Computed values

Crystal; Symmetry; Case; Method; Remark; Net spin moment of the cell [μB]; Largest spin moment on one atom [μB]
magnesium cadmium fluoride Mg₃CdF₈; Cmcm; Na_{Mg} (site 2 of 2), 1 of 6 replaced; PBE+D3(BJ); doubtful; 0.000; 0.000